Relaxed structures from a DFT study of Au on Ag's site at the 1/2⟨110⟩ edge dislocation in Ag (Fm-3m)

They can include metastable forms and reference structures, such as a clean host or a free molecule. Learned potentials proposed many of the starting structures, and made any amorphous part.

The defect in the dipole's cell (Ag743Au), relaxed in PBEsol with the first 500 atoms held:
744
Lattice="44.7243 0 0 0.0742 28.0606 2.4825 0 0 9.93" pbc="T T T"
Ag 2.851 1.278 0.74
Ag 17.828 1.309 0.727
Ag 5.831 1.37 0.713
Ag 8.823 1.406 0.7
Ag 11.834 1.407 0.698
Ag 14.84 1.382 0.706
Ag 26.768 0.944 0.816
Ag 29.738 0.881 0.825
Ag 32.713 0.858 0.827
Ag 35.686 0.871 0.828
Ag 38.652 0.923 0.821
Ag 41.619 1.02 0.801
Ag 23.794 1.052 0.793
Ag 44.594 1.149 0.772
Ag 20.813 1.187 0.76
Ag 2.205 8.219 0.763
Ag 18.615 8.267 0.823
Ag 4.942 8.344 0.886
Ag 15.89 8.344 0.969
Ag 7.666 8.354 1.034
Ag 10.408 8.318 1.119
Ag 13.159 8.323 1.093
Ag 7.291 3.689 1.427
Ag 10.323 3.689 1.405
Ag 13.361 3.683 1.412
Ag 16.388 3.652 1.448
Ag 22.384 3.413 1.539
Ag 1.283 3.509 1.516
Ag 19.396 3.549 1.497
Ag 4.277 3.631 1.471
Ag 36.99 10.206 1.524
Ag 39.812 10.262 1.542
Ag 28.304 3.215 1.581
Ag 31.247 3.175 1.585
Ag 34.188 3.17 1.587
Ag 37.128 3.201 1.586
Ag 25.353 3.294 1.567
Ag 40.073 3.27 1.574
Ag 43.03 3.377 1.551
Ag 42.62 10.367 1.566
Ag 0.684 10.513 1.605
Ag 39.712 17.345 1.584
Ag 3.462 10.659 1.667
Ag 6.243 10.733 1.748
Ag 17.342 10.686 1.708
Ag 42.49 17.479 1.653
Ag 0.55 17.631 1.697
Ag 3.353 17.748 1.724
Ag 6.171 17.817 1.743
Ag 14.646 17.824 1.748
Ag 9.02 10.729 1.817
Ag 11.79 10.718 1.832
Ag 14.562 10.723 1.789
Ag 8.997 17.844 1.758
Ag 11.822 17.844 1.761
Ag 8.808 5.973 2.09
Ag 11.844 5.965 2.076
Ag 14.892 5.957 2.115
Ag 17.975 5.896 2.209
Ag 5.738 5.956 2.161
Ag 41.464 5.625 2.344
Ag 23.972 5.651 2.331
Ag 44.409 5.737 2.311
Ag 21.005 5.773 2.288
Ag 2.676 5.865 2.253
Ag 29.819 5.511 2.363
Ag 32.726 5.492 2.366
Ag 35.631 5.503 2.367
Ag 38.542 5.545 2.361
Ag 26.904 5.562 2.354
Ag 38.371 12.588 2.378
Ag 41.173 12.672 2.41
Ag 43.964 12.809 2.443
Ag 7.437 27.154 2.445
Ag 10.408 27.176 2.444
Ag 13.383 27.163 2.445
Ag 2.026 12.96 2.481
Ag 4.818 13.067 2.527
Ag 40.976 19.775 2.482
Ag 40.269 26.726 2.541
Ag 43.249 26.849 2.509
Ag 1.503 26.981 2.479
Ag 19.326 27.015 2.471
Ag 4.472 27.089 2.455
Ag 16.354 27.112 2.452
Ag 7.614 13.105 2.576
Ag 10.404 13.104 2.605
Ag 13.193 13.098 2.594
Ag 15.985 13.076 2.55
Ag 43.745 19.926 2.555
Ag 1.839 20.052 2.575
Ag 4.688 20.14 2.578
Ag 7.549 20.188 2.581
Ag 10.413 20.203 2.584
Ag 13.275 20.193 2.583
Ag 34.289 26.625 2.573
Ag 37.287 26.649 2.564
Ag 1.36 1.215 3.238
Ag 4.34 1.331 3.207
Ag 19.32 1.252 3.226
Ag 7.325 1.394 3.187
Ag 10.328 1.41 3.181
Ag 13.339 1.399 3.183
Ag 16.335 1.353 3.197
Ag 34.17 7.833 3.171
Ag 37.033 7.854 3.174
Ag 39.893 7.911 3.177
Ag 42.737 8.008 3.181
Ag 0.821 8.142 3.21
Ag 39.749 14.986 3.238
Ag 28.253 0.907 3.305
Ag 31.225 0.865 3.309
Ag 34.2 0.86 3.31
Ag 37.169 0.891 3.308
Ag 25.282 0.993 3.289
Ag 40.134 0.966 3.295
Ag 22.304 1.118 3.26
Ag 43.105 1.082 3.269
Ag 19.987 8.192 3.252
Ag 3.578 8.291 3.299
Ag 42.539 15.107 3.282
Ag 0.601 15.26 3.319
Ag 17.251 8.322 3.375
Ag 6.304 8.363 3.445
Ag 3.395 15.386 3.351
Ag 6.198 15.457 3.383
Ag 9.004 15.478 3.409
Ag 11.808 15.476 3.415
Ag 14.612 15.46 3.395
Ag 0.195 22.325 3.434
Ag 3.134 22.431 3.405
Ag 6.052 22.502 3.391
Ag 8.961 22.537 3.387
Ag 11.866 22.54 3.388
Ag 14.774 22.515 3.392
Ag 14.527 8.338 3.522
Ag 41.941 22.197 3.485
Ag 9.034 8.334 3.572
Ag 11.785 8.315 3.603
Ag 38.895 22.092 3.571
Ag 5.781 3.67 3.93
Ag 8.806 3.692 3.894
Ag 11.843 3.686 3.887
Ag 14.876 3.675 3.91
Ag 23.871 3.349 4.037
Ag 41.549 3.32 4.047
Ag 44.516 3.442 4.017
Ag 20.892 3.481 4.002
Ag 2.778 3.575 3.977
Ag 17.894 3.609 3.955
Ag 38.402 10.228 4.015
Ag 41.218 10.309 4.035
Ag 26.83 3.249 4.058
Ag 29.776 3.19 4.066
Ag 32.718 3.168 4.068
Ag 35.658 3.181 4.069
Ag 38.599 3.23 4.064
Ag 44.016 10.436 4.065
Ag 2.073 10.59 4.115
Ag 41.101 17.405 4.104
Ag 4.852 10.708 4.189
Ag 15.952 10.715 4.233
Ag 43.88 17.557 4.16
Ag 1.949 17.695 4.195
Ag 4.76 17.789 4.216
Ag 7.584 17.835 4.234
Ag 10.41 17.846 4.244
Ag 13.234 17.837 4.239
Ag 43.327 24.556 4.23
Ag 1.575 24.684 4.197
Ag 4.529 24.784 4.176
Ag 7.472 24.844 4.168
Ag 16.298 24.805 4.175
Ag 10.412 24.866 4.168
Ag 13.353 24.854 4.169
Ag 7.633 10.738 4.27
Ag 10.406 10.721 4.314
Ag 13.175 10.72 4.3
Ag 37.328 24.352 4.319
Ag 40.337 24.427 4.273
Ag 16.433 5.937 4.64
Ag 7.278 5.972 4.6
Ag 10.327 5.968 4.559
Ag 13.363 5.963 4.571
Ag 19.499 5.839 4.736
Ag 4.199 5.92 4.693
Ag 28.363 5.532 4.842
Ag 31.273 5.498 4.847
Ag 34.178 5.494 4.849
Ag 37.086 5.52 4.848
Ag 25.441 5.602 4.827
Ag 40.001 5.581 4.837
Ag 22.495 5.708 4.795
Ag 42.932 5.678 4.812
Ag 1.173 5.801 4.769
Ag 39.773 12.623 4.877
Ag 42.57 12.736 4.909
Ag 0.633 12.886 4.944
Ag 39.609 19.711 4.902
Ag 2.988 27.04 4.948
Ag 5.954 27.127 4.931
Ag 14.869 27.143 4.93
Ag 17.839 27.069 4.942
Ag 8.922 27.17 4.926
Ag 11.896 27.174 4.927
Ag 3.421 13.022 4.986
Ag 6.216 13.094 5.035
Ag 42.354 19.851 5.01
Ag 38.779 26.68 5.037
Ag 41.759 26.784 5.008
Ag 44.739 26.916 4.976
Ag 20.815 26.952 4.968
Ag 9.01 13.107 5.078
Ag 11.798 13.101 5.087
Ag 14.588 13.092 5.058
Ag 0.425 19.994 5.052
Ag 3.261 20.101 5.06
Ag 6.118 20.168 5.062
Ag 8.981 20.199 5.065
Ag 11.844 20.201 5.067
Ag 14.705 20.178 5.064
Ag 35.791 26.632 5.053
Ag 44.594 1.149 5.736
Ag 20.813 1.187 5.725
Ag 2.851 1.278 5.705
Ag 17.828 1.309 5.692
Ag 5.831 1.37 5.678
Ag 8.823 1.406 5.665
Ag 11.834 1.407 5.663
Ag 14.84 1.382 5.671
Ag 35.602 7.84 5.655
Ag 38.464 7.878 5.658
Ag 41.318 7.954 5.66
Ag 44.147 8.07 5.673
Ag 2.206 8.219 5.728
Ag 41.145 15.039 5.744
Ag 26.768 0.944 5.781
Ag 29.738 0.881 5.79
Ag 32.713 0.858 5.792
Ag 35.686 0.87 5.793
Ag 38.651 0.923 5.786
Ag 41.619 1.02 5.766
Ag 23.794 1.052 5.758
Ag 18.615 8.267 5.788
Ag 43.932 15.184 5.784
Ag 1.997 15.329 5.818
Ag 4.796 15.429 5.849
Ag 4.942 8.344 5.851
Ag 15.89 8.344 5.934
Ag 7.601 15.472 5.88
Ag 10.407 15.479 5.898
Ag 13.21 15.471 5.89
Ag 43.437 22.262 5.939
Ag 1.668 22.382 5.9
Ag 4.594 22.471 5.879
Ag 7.507 22.523 5.871
Ag 10.414 22.542 5.87
Ag 13.32 22.531 5.872
Ag 16.231 22.489 5.879
Ag 7.666 8.354 5.999
Ag 40.428 22.137 6.005
Ag 10.408 8.318 6.084
Ag 13.159 8.323 6.058
Ag 4.277 3.631 6.436
Ag 7.291 3.689 6.392
Ag 10.324 3.689 6.37
Ag 13.361 3.683 6.378
Ag 16.388 3.652 6.413
Ag 28.304 3.215 6.546
Ag 25.353 3.294 6.532
Ag 40.073 3.27 6.54
Ag 22.384 3.413 6.504
Ag 43.03 3.377 6.516
Ag 1.283 3.509 6.481
Ag 19.396 3.549 6.462
Ag 36.99 10.206 6.489
Ag 39.812 10.262 6.507
Ag 42.62 10.367 6.531
Ag 39.712 17.345 6.549
Ag 31.247 3.175 6.55
Ag 34.188 3.17 6.552
Ag 37.128 3.201 6.55
Ag 0.684 10.512 6.57
Ag 3.462 10.659 6.632
Ag 42.49 17.479 6.618
Ag 8.942 24.859 6.65
Ag 6.243 10.733 6.713
Ag 17.343 10.687 6.673
Ag 0.55 17.631 6.662
Ag 3.353 17.748 6.689
Ag 6.171 17.817 6.708
Ag 8.997 17.844 6.723
Ag 11.822 17.844 6.725
Ag 14.646 17.824 6.713
Ag 41.834 24.489 6.733
Ag 0.092 24.622 6.695
Ag 3.054 24.738 6.667
Ag 6.001 24.819 6.653
Ag 14.825 24.834 6.654
Ag 17.773 24.765 6.664
Ag 11.883 24.864 6.651
Ag 9.02 10.73 6.781
Ag 11.79 10.718 6.797
Ag 14.563 10.723 6.754
Ag 38.835 24.379 6.779
Ag 11.843 5.965 7.041
Ag 5.738 5.956 7.126
Ag 8.807 5.973 7.055
Ag 14.893 5.957 7.08
Ag 2.676 5.865 7.218
Ag 17.974 5.896 7.174
Ag 29.819 5.511 7.328
Ag 32.726 5.492 7.331
Ag 35.631 5.503 7.332
Ag 38.542 5.546 7.326
Ag 26.904 5.562 7.319
Ag 41.464 5.625 7.309
Ag 23.972 5.651 7.296
Ag 44.409 5.737 7.276
Ag 21.005 5.773 7.252
Ag 38.371 12.589 7.343
Ag 41.173 12.673 7.375
Ag 43.964 12.809 7.408
Ag 2.026 12.96 7.446
Ag 40.976 19.775 7.447
Ag 1.503 26.981 7.444
Ag 19.326 27.015 7.436
Ag 4.472 27.089 7.42
Ag 16.354 27.112 7.416
Ag 7.437 27.154 7.41
Ag 10.408 27.176 7.409
Ag 13.383 27.163 7.411
Ag 4.818 13.067 7.492
Ag 7.614 13.105 7.541
Ag 15.985 13.076 7.515
Ag 43.745 19.926 7.52
Ag 1.839 20.052 7.54
Ag 4.688 20.14 7.543
Ag 7.549 20.188 7.546
Ag 10.413 20.203 7.549
Ag 13.275 20.193 7.548
Ag 34.289 26.625 7.538
Ag 37.287 26.649 7.529
Ag 40.269 26.726 7.506
Ag 43.249 26.849 7.474
Ag 10.404 13.104 7.57
Ag 13.192 13.098 7.559
Ag 10.327 1.41 8.146
Ag 13.339 1.398 8.148
Ag 34.17 7.833 8.136
Ag 37.033 7.854 8.139
Ag 39.893 7.911 8.141
Ag 42.737 8.008 8.146
Ag 22.304 1.118 8.225
Ag 43.105 1.082 8.234
Ag 1.36 1.215 8.203
Ag 4.34 1.331 8.172
Ag 19.32 1.252 8.191
Ag 7.325 1.394 8.152
Ag 16.335 1.353 8.162
Ag 0.821 8.142 8.175
Ag 19.987 8.192 8.217
Ag 39.749 14.986 8.203
Ag 42.539 15.107 8.247
Ag 28.253 0.907 8.27
Ag 31.225 0.865 8.274
Ag 34.2 0.86 8.275
Ag 37.169 0.891 8.273
Ag 25.282 0.993 8.254
Ag 40.134 0.966 8.26
Ag 3.578 8.291 8.264
Ag 17.251 8.322 8.34
Ag 0.601 15.26 8.284
Ag 3.395 15.386 8.316
Ag 6.198 15.457 8.348
Ag 6.304 8.363 8.41
Ag 9.004 15.478 8.374
Ag 11.808 15.476 8.38
Ag 14.612 15.46 8.36
Ag 41.941 22.198 8.45
Ag 0.196 22.325 8.399
Ag 3.134 22.43 8.37
Ag 6.052 22.502 8.356
Ag 8.961 22.537 8.352
Ag 11.866 22.54 8.353
Ag 14.774 22.515 8.357
Ag 9.034 8.333 8.537
Ag 14.527 8.338 8.487
Ag 38.895 22.092 8.536
Ag 11.785 8.315 8.568
Ag 2.778 3.575 8.942
Ag 17.894 3.609 8.92
Ag 5.782 3.67 8.895
Ag 8.805 3.692 8.86
Ag 11.843 3.686 8.852
Ag 14.877 3.675 8.874
Ag 26.83 3.249 9.023
Ag 29.776 3.19 9.031
Ag 32.718 3.168 9.033
Ag 35.658 3.181 9.034
Ag 38.599 3.23 9.029
Ag 23.871 3.349 9.002
Ag 41.55 3.319 9.012
Ag 44.516 3.442 8.982
Ag 20.893 3.481 8.967
Ag 38.402 10.228 8.98
Ag 41.218 10.309 9
Ag 44.016 10.436 9.03
Ag 2.073 10.59 9.08
Ag 41.101 17.405 9.068
Ag 43.88 17.557 9.124
Ag 4.529 24.783 9.141
Ag 7.472 24.844 9.133
Ag 16.298 24.805 9.14
Ag 10.413 24.866 9.133
Ag 13.353 24.854 9.134
Ag 4.852 10.708 9.154
Ag 7.633 10.737 9.235
Ag 15.952 10.715 9.198
Ag 1.949 17.695 9.159
Ag 4.761 17.789 9.18
Ag 7.584 17.835 9.198
Ag 10.41 17.847 9.208
Ag 13.234 17.837 9.203
Ag 40.337 24.427 9.238
Ag 43.327 24.556 9.195
Ag 1.575 24.684 9.162
Ag 10.405 10.721 9.279
Ag 13.175 10.721 9.265
Ag 37.328 24.352 9.284
Ag 10.328 5.968 9.524
Ag 13.363 5.963 9.535
Ag 16.434 5.937 9.606
Ag 7.278 5.973 9.566
Ag 1.173 5.801 9.734
Ag 19.5 5.839 9.701
Ag 4.199 5.92 9.658
Ag 28.363 5.532 9.807
Ag 31.273 5.498 9.812
Ag 34.178 5.494 9.814
Ag 37.086 5.52 9.813
Ag 25.441 5.602 9.792
Ag 40.001 5.581 9.802
Ag 22.495 5.708 9.76
Ag 42.932 5.678 9.777
Ag 39.773 12.623 9.842
Ag 42.57 12.736 9.874
Ag 0.633 12.886 9.909
Ag 39.609 19.711 9.866
Ag 44.739 26.916 9.94
Ag 2.988 27.04 9.912
Ag 20.815 26.952 9.932
Ag 5.954 27.127 9.895
Ag 14.869 27.143 9.894
Ag 17.839 27.069 9.906
Ag 8.921 27.17 9.89
Ag 11.896 27.174 9.892
Ag 3.421 13.022 9.951
Ag 6.216 13.094 10
Ag 9.01 13.106 10.043
Ag 14.588 13.092 10.023
Ag 42.354 19.851 9.974
Ag 0.425 19.994 10.016
Ag 3.261 20.101 10.024
Ag 6.118 20.168 10.026
Ag 8.981 20.199 10.029
Ag 11.844 20.201 10.031
Ag 14.705 20.178 10.028
Ag 35.791 26.632 10.017
Ag 38.779 26.68 10.001
Ag 41.759 26.784 9.972
Ag 11.798 13.101 10.052
Ag 35.602 7.84 10.62
Ag 38.464 7.878 10.623
Ag 41.318 7.954 10.625
Ag 44.147 8.07 10.638
Ag 41.145 15.039 10.708
Ag 43.932 15.184 10.748
Ag 1.997 15.329 10.782
Ag 4.796 15.429 10.813
Ag 7.601 15.472 10.844
Ag 4.595 22.471 10.843
Ag 7.507 22.523 10.835
Ag 10.414 22.542 10.834
Ag 13.32 22.531 10.836
Ag 16.231 22.489 10.843
Ag 10.406 15.479 10.862
Ag 13.21 15.471 10.854
Ag 43.437 22.262 10.903
Ag 1.668 22.382 10.864
Ag 40.428 22.137 10.969
Ag 3.054 24.739 11.631
Ag 6.002 24.819 11.617
Ag 14.825 24.834 11.618
Ag 17.773 24.765 11.628
Ag 8.943 24.859 11.614
Ag 11.883 24.864 11.615
Ag 38.835 24.379 11.743
Ag 41.834 24.489 11.697
Ag 0.092 24.622 11.659
Ag 21.371 8.113 0.734
Ag 28.517 10.221 1.529
Ag 31.34 10.193 1.513
Ag 34.165 10.188 1.512
Ag 25.702 10.288 1.553
Ag 22.903 10.406 1.585
Ag 20.121 10.562 1.635
Ag 25.83 17.373 1.586
Ag 23.053 17.514 1.653
Ag 20.267 17.664 1.696
Ag 17.464 17.768 1.725
Ag 32.773 19.719 2.147
Ag 30.025 19.704 2.203
Ag 35.521 19.691 2.204
Ag 32.761 12.556 2.338
Ag 35.566 12.558 2.349
Ag 27.299 19.702 2.348
Ag 38.247 19.675 2.345
Ag 27.154 12.613 2.385
Ag 29.958 12.567 2.354
Ag 24.356 12.705 2.422
Ag 21.567 12.853 2.458
Ag 18.779 12.995 2.499
Ag 24.569 19.806 2.479
Ag 21.8 19.96 2.55
Ag 25.29 26.754 2.535
Ag 22.306 26.884 2.501
Ag 18.982 20.08 2.572
Ag 16.134 20.155 2.579
Ag 31.278 26.631 2.572
Ag 28.277 26.666 2.561
Ag 31.308 7.837 3.17
Ag 25.595 7.933 3.179
Ag 28.447 7.867 3.174
Ag 22.768 8.042 3.196
Ag 28.583 14.949 3.191
Ag 31.375 14.934 3.155
Ag 34.162 14.929 3.152
Ag 36.954 14.932 3.187
Ag 25.787 15.013 3.242
Ag 22.997 15.145 3.288
Ag 20.21 15.297 3.324
Ag 17.414 15.407 3.359
Ag 20.63 22.358 3.43
Ag 17.692 22.455 3.403
Ag 23.61 22.231 3.48
Ag 26.657 22.12 3.568
Ag 29.737 22.073 3.654
Ag 32.779 22.068 3.678
Ag 35.819 22.06 3.653
Ag 29.999 17.312 3.95
Ag 32.772 17.316 3.92
Ag 35.543 17.3 3.949
Ag 27.108 10.249 4.022
Ag 29.928 10.203 4.002
Ag 32.752 10.188 3.993
Ag 35.578 10.194 3.999
Ag 27.222 17.332 4.026
Ag 38.322 17.309 4.024
Ag 24.3 10.341 4.05
Ag 21.511 10.482 4.09
Ag 24.444 17.437 4.103
Ag 18.732 10.634 4.151
Ag 21.662 17.593 4.158
Ag 18.868 17.723 4.194
Ag 16.056 17.801 4.22
Ag 22.226 24.59 4.223
Ag 19.252 24.715 4.192
Ag 31.262 24.349 4.346
Ag 34.3 24.343 4.347
Ag 28.231 24.369 4.317
Ag 25.219 24.457 4.268
Ag 31.398 19.717 4.643
Ag 34.15 19.71 4.645
Ag 31.36 12.56 4.825
Ag 34.163 12.555 4.823
Ag 36.969 12.568 4.845
Ag 28.661 19.69 4.751
Ag 36.886 19.673 4.751
Ag 25.754 12.65 4.886
Ag 28.556 12.583 4.85
Ag 22.96 12.775 4.922
Ag 25.937 19.74 4.901
Ag 20.174 12.929 4.96
Ag 17.383 13.045 5.006
Ag 23.191 19.885 5.004
Ag 20.396 20.025 5.047
Ag 26.783 26.703 5.032
Ag 23.798 26.817 5.001
Ag 17.561 20.122 5.059
Ag 29.775 26.643 5.05
Ag 32.784 26.625 5.056
Ag 32.768 14.932 5.631
Ag 35.557 14.927 5.649
Ag 29.877 7.848 5.654
Ag 32.739 7.832 5.653
Ag 27.019 7.895 5.658
Ag 24.177 7.982 5.667
Ag 21.371 8.114 5.699
Ag 29.979 14.938 5.652
Ag 27.185 14.969 5.695
Ag 38.352 14.95 5.695
Ag 24.392 15.072 5.748
Ag 21.605 15.223 5.789
Ag 18.814 15.359 5.824
Ag 16.014 15.439 5.86
Ag 22.113 22.296 5.934
Ag 19.158 22.411 5.897
Ag 25.124 22.169 6.002
Ag 28.2 22.084 6.101
Ag 37.354 22.066 6.1
Ag 31.263 22.072 6.154
Ag 34.296 22.064 6.155
Ag 31.387 17.316 6.409
Ag 34.157 17.309 6.41
Ag 28.517 10.221 6.494
Ag 31.339 10.194 6.478
Ag 34.165 10.188 6.477
Ag 25.702 10.288 6.518
Ag 28.613 17.313 6.466
Ag 36.931 17.296 6.466
Ag 25.831 17.373 6.546
Ag 22.903 10.408 6.551
Ag 20.121 10.562 6.6
Ag 23.053 17.515 6.615
Ag 20.268 17.664 6.661
Ag 17.464 17.768 6.69
Ag 23.72 24.522 6.727
Ag 20.736 24.656 6.688
Ag 32.782 24.347 6.833
Ag 35.817 24.342 6.819
Ag 26.723 24.403 6.775
Ag 29.744 24.353 6.817
Ag 32.775 19.719 7.112
Ag 30.029 19.706 7.166
Ag 35.521 19.691 7.17
Ag 29.957 12.571 7.319
Ag 32.761 12.556 7.303
Ag 35.566 12.558 7.314
Ag 27.3 19.699 7.308
Ag 38.247 19.675 7.31
Ag 27.154 12.61 7.351
Ag 24.357 12.708 7.388
Ag 21.567 12.853 7.422
Ag 24.566 19.811 7.442
Ag 18.779 12.996 7.464
Ag 21.799 19.96 7.515
Ag 18.982 20.079 7.537
Ag 16.134 20.155 7.544
Ag 31.277 26.63 7.537
Ag 28.277 26.666 7.526
Ag 25.291 26.754 7.5
Ag 22.306 26.884 7.466
Ag 31.308 7.837 8.135
Ag 25.595 7.933 8.144
Ag 28.447 7.867 8.139
Ag 31.374 14.934 8.119
Ag 34.162 14.929 8.117
Ag 22.768 8.042 8.16
Ag 28.583 14.947 8.156
Ag 36.954 14.932 8.153
Ag 25.786 15.009 8.207
Ag 22.997 15.145 8.252
Ag 20.21 15.297 8.289
Ag 17.414 15.407 8.324
Ag 23.609 22.232 8.446
Ag 20.63 22.358 8.395
Ag 17.692 22.455 8.368
Ag 26.657 22.117 8.533
Ag 29.738 22.073 8.619
Ag 32.779 22.069 8.643
Ag 35.819 22.06 8.618
Ag 30.005 17.313 8.916
Ag 32.77 17.316 8.885
Ag 35.541 17.3 8.914
Ag 27.108 10.248 8.987
Ag 29.928 10.203 8.967
Ag 32.752 10.188 8.958
Ag 35.578 10.194 8.964
Ag 24.3 10.341 9.015
Au 27.222 17.329 8.991
Ag 38.321 17.309 8.989
Ag 21.51 10.482 9.055
Ag 18.732 10.634 9.116
Ag 24.438 17.437 9.069
Ag 21.665 17.593 9.123
Ag 18.869 17.723 9.159
Ag 16.056 17.801 9.185
Ag 25.22 24.456 9.233
Ag 22.225 24.59 9.189
Ag 19.252 24.715 9.157
Ag 31.262 24.349 9.311
Ag 34.3 24.343 9.312
Ag 28.231 24.37 9.281
Ag 31.397 19.717 9.609
Ag 34.149 19.71 9.61
Ag 28.66 19.692 9.714
Ag 36.886 19.673 9.716
Ag 28.556 12.584 9.816
Ag 31.36 12.559 9.79
Ag 34.163 12.555 9.788
Ag 36.969 12.568 9.81
Ag 25.754 12.65 9.852
Ag 22.96 12.774 9.887
Ag 20.174 12.929 9.925
Ag 25.936 19.74 9.865
Ag 17.383 13.045 9.971
Ag 23.192 19.886 9.97
Ag 20.397 20.025 10.012
Ag 17.561 20.122 10.024
Ag 29.775 26.643 10.015
Ag 32.784 26.625 10.021
Ag 26.783 26.703 9.997
Ag 23.798 26.816 9.966
Ag 29.877 7.848 10.619
Ag 32.739 7.832 10.618
Ag 27.019 7.895 10.624
Ag 24.177 7.982 10.632
Ag 29.983 14.934 10.619
Ag 32.769 14.932 10.595
Ag 35.557 14.927 10.614
Ag 38.352 14.95 10.66
Ag 27.185 14.971 10.666
Ag 24.388 15.069 10.716
Ag 21.603 15.223 10.753
Ag 16.013 15.439 10.825
Ag 18.813 15.359 10.789
Ag 22.112 22.297 10.899
Ag 19.157 22.411 10.862
Ag 25.125 22.165 10.965
Ag 28.203 22.085 11.064
Ag 31.262 22.07 11.12
Ag 34.296 22.064 11.12
Ag 37.354 22.066 11.065
Ag 28.613 17.314 11.435
Ag 31.387 17.315 11.377
Ag 34.157 17.31 11.375
Ag 36.931 17.296 11.43
Ag 26.723 24.403 11.739
Ag 23.721 24.52 11.691
Ag 20.736 24.656 11.653
Ag 32.781 24.347 11.797
Ag 35.816 24.342 11.783
Ag 29.745 24.355 11.782
